First-principles data

Ta2CrSi6 (space group C222, orthorhombic) by PBE -> DOS within ~0.2 eV of EF 0.399 states/eV per atom
BiTaSe4 (space group Cm, monoclinic), in the BiVSe4 lattice by PBE -> DOS within ~0.2 eV of EF 0.254 states/eV per atom
CoIr2NiSi4 (space group Pm, monoclinic), (001) biaxial strain, ε = -1% by PBEsol -> DOS within ~0.2 eV of EF 0.297 states/eV per atom
W5Co3Pt2 (space group P4/mmm, tetragonal), [001]–[100] shear strain: +1.5% by LDA -> DOS within ~0.2 eV of EF 0.622 states/eV per atom, elastic strain energy 1.964 meV atom⁻¹, τ 3.082 GPa
ordered TaAs0.5P0.5 (space group Imm2, orthorhombic), under uniaxial strain of +0.5% in the [010] direction by RPBE -> DOS within ~0.2 eV of EF 0.139 states/eV per atom
MnFePt2Ni4 (space group C2/m) by RPBE -> DOS within ~0.2 eV of EF 0.712 states/eV per atom, near-EF spin polarization -43.68 %, largest local magnetic moment (spin contribution) 3.477 Bohr magnetons
TiMoB4 (space group Pmmm) by PBE -> DOS within ~0.2 eV of EF 0.335 states/eV per atom
WC-type vanadium(III) nitride by r2SCAN+rVV10 (remark: doubtful) -> DOS within ~0.2 eV of EF 0.119 states/eV per atom